Computed values

YH3 in Fm-3m by DFT-r2SCAN -> average Bader charge of Y 1.94 e, average Bader charge of H -0.65 e
tetragonal Lu₅Ga₃O in I4/mcm by DFT-r2SCAN -> average Bader charge of Lu 1.54 e, average Bader charge of Ga -2.07 e, average Bader charge of O -1.47 e
orthorhombic Bi₆O₇Cl₃F in Pnma by DFT-r2SCAN -> average Bader charge of Bi 1.95 e, average Bader charge of O -1.24 e, average Bader charge of Cl -0.75 e, average Bader charge of F -0.80 e
orthorhombic TlCe₂CuS₄ in Cmcm by DFT-r2SCAN -> average Bader charge of Tl 0.67 e, average Bader charge of Ce 1.85 e, average Bader charge of Cu 0.47 e, average Bader charge of S -1.21 e
rhombohedral Ca₄NiO₆ in R3̄c by r2SCAN+U -> average Bader charge of Ca 1.56 e, average Bader charge of Ni 1.44 e, average Bader charge of O -1.28 e
orthorhombic Zr₂Ni₅Ir in Pbam by DFT-r2SCAN -> average Bader charge of Zr 1.63 e, average Bader charge of Ni -0.42 e, average Bader charge of Ir -1.15 e
monoclinic Sc₄GeSbTe₂ in P2/m by DFT-r2SCAN -> average Bader charge of Sc 1.59 e, average Bader charge of Ge -1.98 e, average Bader charge of Sb -1.67 e, average Bader charge of Te -1.35 e
monoclinic Na₂SrCeCl₈ in P2/m by r2SCAN+rVV10 -> average Bader charge of Na 0.89 e, average Bader charge of Sr 1.64 e, average Bader charge of Ce 2.23 e, average Bader charge of Cl -0.71 e
monoclinic SrRhBi in P2₁/c by r2SCAN+rVV10 -> average Bader charge of Sr 1.38 e, average Bader charge of Rh -0.95 e, average Bader charge of Bi -0.43 e
orthorhombic Y₄Au₃Zn in Pmm2 by DFT-r2SCAN -> average Bader charge of Y 1.69 e, average Bader charge of Au -1.83 e, average Bader charge of Zn -1.24 e
Na2HgPdF6 in P1 by DFT-r2SCAN -> average Bader charge of Na 0.91 e, average Bader charge of Hg 1.30 e, average Bader charge of Pd 1.11 e, average Bader charge of F -0.71 e
orthorhombic ScHfGa₂ in Amm2 by DFT-r2SCAN -> average Bader charge of Sc 1.51 e, average Bader charge of Hf 1.32 e, average Bader charge of Ga -1.42 e
rhombohedral Y₃Fe₇B₂ in R3̄m by DFT-r2SCAN -> average Bader charge of Y 1.47 e, average Bader charge of Fe -0.35 e, average Bader charge of B -0.97 e
hexagonal Zr₅FeBi₃ in P6̄2m by DFT-r2SCAN -> average Bader charge of Zr 1.07 e, average Bader charge of Fe -1.13 e, average Bader charge of Bi -1.40 e
KGaThBr6 in P-31c by r2SCAN+rVV10 -> average Bader charge of K 0.86 e, average Bader charge of Ga 0.69 e, average Bader charge of Th 2.45 e, average Bader charge of Br -0.67 e
orthorhombic Y₃AlTe₆ in Cmc2₁ by r2SCAN+rVV10 -> average Bader charge of Y 1.85 e, average Bader charge of Al 1.99 e, average Bader charge of Te -1.26 e